First-principles data

According to r2SCAN+U, the lithium manganese oxide Li2Mn5O11 (C2/m, No. 12) has a formation energy of -1.91 eV per atom. At the DFT (PBE) level, B2Ge5O9Te4 (P1, No. 1) shows a density of 2.40 g cm⁻³, a formation energy with respect to competing phases of 51 meV/atom and an atomization energy per atom of 4.72 eV per atom. According to DFT (r2SCAN), the rubidium zinc hydride Rb3ZnH5 (I4/mcm, No. 140) has a partial charge on hydrogen from Bader analysis of -0.60 e. According to DFT (PBE), B2SiZr2 (P-6m2, No. 187) has a rigidity modulus of 126 GPa and a Young's modulus of elasticity of 303 GPa.